HSE06 on r2SCAN geometries predicts that an O vacancy (charge +1; the missing O was bonded to 1 In, 2 Ga and 1 Zn; nearest metals Ga at 1.8 Å, Ga at 1.9 Å, In at 2.7 Å, Zn at 2.9 Å and Zn at 3.7 Å) in reduced-density amorphous InGaZnO4 (ρ = 5.24 g cm⁻³) (remark: not checked against measurements; a learned potential made the glass; this form is never the stable one in HSE06) has a standard deviation of the whole ESR pattern from In, Ga and H hyperfine splittings of 73.9 mT, a standard deviation of the whole ESR pattern from In, Ga and H hyperfine splittings (without the nucleus that adds most) of 11.1 mT and a participation ratio of the spin (as a share of a cell of about 170 atoms) of 0.037.
HSE06 on r2SCAN geometries gives an O vacancy holding one H (charge 0; as H on metal; the missing O was bonded to 4 Zn; nearest metals Zn at 1.7 Å, Zn at 2.1 Å, Zn at 2.2 Å, Zn at 2.7 Å and Ga at 3.2 Å) in amorphous gallium zinc oxide with an atomic Ga:Zn ratio of 1:5 (remark: not checked against measurements; a learned potential made the glass; it may ionize in a larger cell; this form is never the stable one in HSE06) a standard deviation of the whole ESR pattern from In, Ga and H hyperfine splittings of 2.7 mT, a standard deviation of the whole ESR pattern from In, Ga and H hyperfine splittings (without the nucleus that adds most) of 1.6 mT and a participation ratio of the spin (as a share of a cell of about 150 atoms) of 0.047.
DFT-r2SCAN predicts that interstitial H (charge 0; as H on metal; nearest metals Zn at 1.8 Å, Zn at 2.0 Å, In at 2.2 Å, Zn at 3.1 Å and Zn at 3.1 Å) in amorphous indium zinc oxide with an atomic In:Zn ratio of 1:2 (remark: not checked against measurements; a learned potential made the glass; the structure isn't a minimum in HSE06; this form is never the stable one in HSE06) has a standard deviation of the whole ESR pattern from In, Ga and H hyperfine splittings of 22.3 mT, a standard deviation of the whole ESR pattern from In, Ga and H hyperfine splittings (without the nucleus that adds most) of 12.4 mT and a participation ratio of the spin (as a share of a cell of about 160 atoms) of 0.058.
LAK on r2SCAN geometries predicts that an O vacancy (charge +1; the missing O was bonded to 3 Ga; nearest metals Ga at 1.7 Å, Ga at 1.9 Å, Ga at 2.2 Å, Ga at 3.4 Å and Ga at 3.5 Å) in amorphous indium gallium oxide with an atomic In:Ga ratio of 1:5 (remark: not checked against measurements; a learned potential made the glass; this form is never the stable one in HSE06) has a standard deviation of the whole ESR pattern from In, Ga and H hyperfine splittings of 63.7 mT, a standard deviation of the whole ESR pattern from In, Ga and H hyperfine splittings (without the nucleus that adds most) of 38.8 mT and a participation ratio of the spin (as a share of a cell of about 180 atoms) of 0.043.
HSE06 on r2SCAN geometries gives an O vacancy holding one H (charge 0; as H on metal; the missing O was bonded to 2 Ga and 1 Zn; nearest metals Zn at 1.8 Å, Ga at 1.9 Å, Zn at 2.5 Å, Ga at 2.8 Å and Ga at 3.3 Å) in amorphous gallium zinc oxide with an atomic Ga:Zn ratio of 1:1 (remark: not checked against measurements; a learned potential made the glass; this form is never the stable one in HSE06) a standard deviation of the whole ESR pattern from In, Ga and H hyperfine splittings of 111.4 mT, a standard deviation of the whole ESR pattern from In, Ga and H hyperfine splittings (without the nucleus that adds most) of 1.3 mT and a participation ratio of the spin (as a share of a cell of about 160 atoms) of 0.029.
LAK on r2SCAN geometries gives an O vacancy (charge +1; the missing O was bonded to 3 In and 1 Zn; nearest metals Zn at 2.0 Å, In at 2.1 Å, In at 2.6 Å, In at 3.1 Å and Zn at 3.6 Å) in amorphous indium gallium zinc oxide with an atomic ratio of In:Ga:Zn = 4:2:3 (remark: not checked against measurements; a learned potential made the glass; it may ionize in a larger cell; this form is never the stable one in HSE06) a standard deviation of the whole ESR pattern from In, Ga and H hyperfine splittings of 277.8 mT, a standard deviation of the whole ESR pattern from In, Ga and H hyperfine splittings (without the nucleus that adds most) of 39.4 mT and a participation ratio of the spin (as a share of a cell of about 170 atoms) of 0.071.
HSE06 on r2SCAN geometries predicts that an O vacancy holding one H (charge 0; with one electron trapped on metals) in amorphous indium gallium zinc oxide with an atomic ratio of In:Ga:Zn = 2:1:3 (remark: not checked against measurements; a learned potential made the glass; such forms are almost never the stable ones; most sites may ionize in a larger cell) has a standard deviation of the whole ESR pattern from In, Ga and H hyperfine splittings (mean over 6 sites) of 276.7 mT, a standard deviation of the whole ESR pattern from In, Ga and H hyperfine splittings (lowest of 6 sites) of 67.3 mT, a standard deviation of the whole ESR pattern from In, Ga and H hyperfine splittings (highest of 6 sites) of 563.8 mT and a scatter (1σ) of the standard deviation of the whole ESR pattern from In, Ga and H hyperfine splittings (over 6 sites) of 171.4 mT.
DFT-r2SCAN predicts that an O vacancy (charge +1; the missing O was bonded to 1 In, 1 Ga and 1 Zn; nearest metals Zn at 1.8 Å, In at 1.9 Å, Ga at 2.4 Å, Zn at 3.0 Å and In at 3.3 Å) in amorphous indium gallium zinc oxide with an atomic ratio of In:Ga:Zn = 2:1:2 (remark: not checked against measurements; a learned potential made the glass; this form is never the stable one in HSE06) has a standard deviation of the whole ESR pattern from In, Ga and H hyperfine splittings of 95.0 mT, a standard deviation of the whole ESR pattern from In, Ga and H hyperfine splittings (without the nucleus that adds most) of 12.8 mT and a participation ratio of the spin (as a share of a cell of about 160 atoms) of 0.059.
DFT-r2SCAN gives an O vacancy (charge +1; the missing O was bonded to 2 In and 1 Ga; nearest metals Ga at 1.7 Å, In at 2.2 Å, In at 2.4 Å, Ga at 3.2 Å and Zn at 3.4 Å) in amorphous In-Ga-Zn oxide (In:Ga:Zn = 3:1:2) (remark: not checked against measurements; a learned potential made the glass; it may ionize in a larger cell; this form is never the stable one in HSE06) a standard deviation of the whole ESR pattern from In, Ga and H hyperfine splittings of 101.7 mT, a standard deviation of the whole ESR pattern from In, Ga and H hyperfine splittings (without the nucleus that adds most) of 50.0 mT and a participation ratio of the spin (as a share of a cell of about 170 atoms) of 0.056.
DFT-r2SCAN gives an O vacancy (charge +1; the missing O was bonded to 3 In and 1 Zn; nearest metals In at 1.4 Å, In at 2.5 Å, In at 2.6 Å, Zn at 2.6 Å and Zn at 3.6 Å) in amorphous In-Ga-Zn oxide (In:Ga:Zn = 2:1:1) (remark: not checked against measurements; a learned potential made the glass; it may ionize in a larger cell; this form is never the stable one in HSE06) a standard deviation of the whole ESR pattern from In, Ga and H hyperfine splittings of 396.7 mT, a standard deviation of the whole ESR pattern from In, Ga and H hyperfine splittings (without the nucleus that adds most) of 65.8 mT and a participation ratio of the spin (as a share of a cell of about 170 atoms) of 0.073.
LAK on r2SCAN geometries predicts that an O vacancy (charge +1; the missing O was bonded to 4 Zn; nearest metals Zn at 1.8 Å, Zn at 2.0 Å, Zn at 2.1 Å, Ga at 2.9 Å and Zn at 3.0 Å) in amorphous gallium zinc oxide with an atomic Ga:Zn ratio of 1:2 (remark: not checked against measurements; a learned potential made the glass; this form is never the stable one in HSE06) has a standard deviation of the whole ESR pattern from In, Ga and H hyperfine splittings of 1.0 mT, a standard deviation of the whole ESR pattern from In, Ga and H hyperfine splittings (without the nucleus that adds most) of 0.7 mT and a participation ratio of the spin (as a share of a cell of about 160 atoms) of 0.076.
HSE06 on r2SCAN geometries predicts that interstitial H (charge 0; as H on metal; nearest metals Ga at 1.8 Å, Ga at 2.5 Å, Zn at 2.7 Å, Zn at 3.1 Å and Zn at 3.3 Å) in amorphous In-Ga-Zn oxide (In:Ga:Zn = 1:3:6) (remark: not checked against measurements; a learned potential made the glass; this form is never the stable one in HSE06) has a standard deviation of the whole ESR pattern from In, Ga and H hyperfine splittings of 22.2 mT, a standard deviation of the whole ESR pattern from In, Ga and H hyperfine splittings (without the nucleus that adds most) of 12.2 mT and a participation ratio of the spin (as a share of a cell of about 150 atoms) of 0.033.
LAK on r2SCAN geometries predicts that an O vacancy (charge +1) in amorphous indium gallium zinc oxide with an atomic ratio of In:Ga:Zn = 1:3:2 (remark: not checked against measurements; a learned potential made the glass; such forms are almost never the stable ones; some sites may ionize in a larger cell) has a standard deviation of the whole ESR pattern from In, Ga and H hyperfine splittings (mean over 35 sites) of 148.6 mT, a standard deviation of the whole ESR pattern from In, Ga and H hyperfine splittings (lowest of 35 sites) of 33.5 mT, a standard deviation of the whole ESR pattern from In, Ga and H hyperfine splittings (highest of 35 sites) of 486.4 mT and a scatter (1σ) of the standard deviation of the whole ESR pattern from In, Ga and H hyperfine splittings (over 35 sites) of 135.5 mT.
DFT-r2SCAN predicts that an O vacancy (charge +1; the missing O was bonded to 2 Ga and 1 Zn; nearest metals Ga at 1.6 Å, Ga at 2.0 Å, Zn at 2.3 Å, Zn at 3.5 Å and Ga at 3.6 Å) in amorphous indium gallium zinc oxide with an atomic ratio of In:Ga:Zn = 1:1:2 (remark: not checked against measurements; a learned potential made the glass; this form is never the stable one in HSE06) has a standard deviation of the whole ESR pattern from In, Ga and H hyperfine splittings of 71.1 mT, a standard deviation of the whole ESR pattern from In, Ga and H hyperfine splittings (without the nucleus that adds most) of 9.0 mT and a participation ratio of the spin (as a share of a cell of about 160 atoms) of 0.048.
DFT-r2SCAN predicts that an O vacancy (charge +1; the missing O was bonded to 1 In, 1 Ga and 1 Zn; nearest metals In at 2.0 Å, Ga at 2.1 Å, Zn at 2.2 Å, Ga at 3.3 Å and Ga at 3.7 Å) in amorphous indium gallium zinc oxide with an atomic ratio of In:Ga:Zn = 1:4:1 (remark: not checked against measurements; a learned potential made the glass; this form is never the stable one in HSE06) has a standard deviation of the whole ESR pattern from In, Ga and H hyperfine splittings of 437.5 mT, a standard deviation of the whole ESR pattern from In, Ga and H hyperfine splittings (without the nucleus that adds most) of 8.9 mT and a participation ratio of the spin (as a share of a cell of about 170 atoms) of 0.035.
LAK on r2SCAN geometries predicts that an O vacancy (charge +1; the missing O was bonded to 1 In, 1 Ga and 1 Zn; nearest metals In at 2.2 Å, Ga at 2.5 Å, Zn at 2.6 Å, Zn at 2.7 Å and In at 3.4 Å) in amorphous indium gallium zinc oxide with an atomic ratio of In:Ga:Zn = 3:2:1 (remark: not checked against measurements; a learned potential made the glass; it may ionize in a larger cell; this form is never the stable one in HSE06) has a standard deviation of the whole ESR pattern from In, Ga and H hyperfine splittings of 384.2 mT, a standard deviation of the whole ESR pattern from In, Ga and H hyperfine splittings (without the nucleus that adds most) of 60.9 mT and a participation ratio of the spin (as a share of a cell of about 170 atoms) of 0.079.